Calculated properties

ordered Sn$_{0.25}$Si$_{0.75}$ (space group P3m1) by HSE06 → electronic density of states near the Fermi level (within about 0.4 eV) 0.052 states/eV per atom